{"formula": "SiCO4", "sg": "P2", "case": "neutral Si vacancy (site 2 of 2), 36-atom cell, from the pure elements", "xc": "DFT-PBEsol", "E_f [eV]": 14.55}
{"formula": "Zr₂In₃Al₃", "sg": "P-4m2", "case": "neutral aluminum vacancy (next to 4 Al, 4 In and 4 Zr), relative to the pure elements, supercell of 32 atoms", "xc": "SevenNet-0 (machine-learned potential)", "E_f [eV]": 0.92}
{"formula": "TaNbAsP", "sg": "Imm2", "case": "neutral arsenic antisite on the tantalum site, relative to the pure elements, supercell of 36 atoms", "xc": "MACE-MPA-0 (machine-learned potential)", "E_f [eV]": 3.01}
{"formula": "ScInAl2N4", "sg": "P2/m", "case": "neutral In-on-Al antisite (site 1 of 2), 32-atom cell, from the pure elements", "xc": "MS2", "remark": "doubtful: it includes the strain energy of another functional's geometry", "E_f [eV]": 3.91}
{"formula": "cubic strontium chromite", "case": "neutral strontium vacancy, relative to the pure elements, supercell of 40 atoms", "xc": "DFT-r2SCAN", "remark": "doubtful: it includes the strain energy of another functional's geometry", "E_f [eV]": 8.23}
{"formula": "ScTaC2", "sg": "R-3m", "case": "neutral N interstitial, 28-atom cell, from the pure elements", "xc": "DFT-PBEsol", "E_f [eV]": 2.85}
{"formula": "W₄SSe₇", "sg": "P3m1", "case": "neutral interstitial tungsten, relative to the pure elements, supercell of 36 atoms", "xc": "rev-vdW-DF2", "E_f [eV]": 4.58}
{"formula": "Hf₃Zr₂N₅", "sg": "C2/m", "case": "neutral nitrogen vacancy (next to 3 Hf and 3 Zr), relative to the pure elements, supercell of 30 atoms", "xc": "PET-OMAD-S (machine-learned potential)", "E_f [eV]": 3.33}
{"formula": "Sb₆SeTe₈", "sg": "P1", "case": "neutral tellurium vacancy (site 5 of 8), relative to the pure elements, supercell of 30 atoms", "xc": "PET-OMat-S+D3(BJ) (machine-learned potential)", "E_f [eV]": 1.40}
{"formula": "NbMoS₄", "sg": "P-6m2", "case": "neutral molybdenum antisite on the niobium site, relative to the pure elements, supercell of 24 atoms", "xc": "r2SCAN+rVV10", "remark": "doubtful: it includes the strain energy of another functional's geometry", "E_f [eV]": 0.46}
{"formula": "Ga₄Al₂P₅Sb", "sg": "P1", "case": "neutral phosphorus vacancy (site 4 of 5), relative to the pure elements, supercell of 24 atoms", "xc": "PW91", "remark": "doubtful: it includes the strain energy of another functional's geometry", "E_f [eV]": 2.56}
{"formula": "Pt5Ni3Ge2Si6", "sg": "Pm", "case": "neutral Ni vacancy (site 2 of 3), 32-atom cell, from the pure elements", "xc": "DFT-r2SCAN", "remark": "doubtful: it includes the strain energy of another functional's geometry", "E_f [eV]": 1.57}
{"formula": "Al₂PSb", "sg": "R3m", "case": "neutral phosphorus vacancy, relative to the pure elements, supercell of 28 atoms", "xc": "DFT-r2SCAN", "remark": "doubtful: it includes the strain energy of another functional's geometry", "E_f [eV]": 4.21}
{"formula": "Ti₂TaNbRu₄", "sg": "R-3m", "case": "neutral ruthenium antisite on the tantalum site, relative to the pure elements, supercell of 32 atoms", "xc": "PET-MAD-S 1.6 (machine-learned potential)", "E_f [eV]": 1.28}
{"formula": "MgZnO₂", "sg": "Ima2", "case": "neutral oxygen vacancy (next to 1 Mg and 3 Zn), relative to the pure elements, supercell of 32 atoms", "xc": "MACE-MPA-0 (machine-learned potential)", "E_f [eV]": 4.81}
{"formula": "LaYO3", "sg": "C2/m", "case": "neutral Y-on-La antisite, 30-atom cell, from the pure elements", "xc": "DFT-PBE", "remark": "doubtful: it includes the strain energy of another functional's geometry", "E_f [eV]": -0.47}
{"formula": "Ge3Si7", "sg": "Cm", "case": "neutral Ge-on-Si antisite (site 7 of 7), 30-atom cell, Si-rich", "xc": "PBE+rVV10L", "remark": "doubtful: it includes the strain energy of another functional's geometry", "E_f [eV]": -0.04}
{"formula": "Co₂Al₅", "sg": "P6₃/mmc", "case": "neutral cobalt vacancy (12-fold site), supercell size: 28 atoms, chemical potential limit: Al-rich", "xc": "PET-MAD-S 1.6 (machine-learned potential)", "E_f [eV]": 0.77}
{"formula": "Sn2Si6C7Ge", "sg": "P3m1", "case": "neutral C vacancy (site 7 of 7), 48-atom cell, from the pure elements", "xc": "AM05", "remark": "doubtful: it includes the strain energy of another functional's geometry", "E_f [eV]": 3.65}
{"formula": "InGa₂NAs₂", "sg": "P3m1", "case": "neutral arsenic vacancy (next to 4 Ga), relative to the pure elements, supercell of 24 atoms", "xc": "DFT-PBE", "remark": "doubtful: it includes the strain energy of another functional's geometry", "E_f [eV]": 2.07}
{"formula": "monoclinic zirconium oxide", "case": "neutral oxygen vacancy (3-fold site), supercell size: 24 atoms, chemical potential limit: O-rich", "xc": "DFT-PBE", "remark": "doubtful: it includes the strain energy of another functional's geometry", "E_f [eV]": 6.07}
{"formula": "WMo₃Se₂Te₆", "sg": "P3m1", "case": "neutral molybdenum vacancy (site 1 of 3), relative to the pure elements, supercell of 36 atoms", "xc": "rev-vdW-DF2", "E_f [eV]": 3.26}
{"formula": "Sn₂SSeTe₂", "sg": "P3m1", "case": "neutral tellurium vacancy (site 2 of 2), relative to the pure elements, supercell of 24 atoms", "xc": "SCAN", "remark": "doubtful: it includes the strain energy of another functional's geometry", "E_f [eV]": 0.21}
{"formula": "La₂Pd₅Au₅", "sg": "P-3m1", "case": "neutral lanthanum vacancy, relative to the pure elements, supercell of 36 atoms", "xc": "DFT-r2SCAN", "remark": "doubtful: it includes the strain energy of another functional's geometry", "E_f [eV]": 4.67}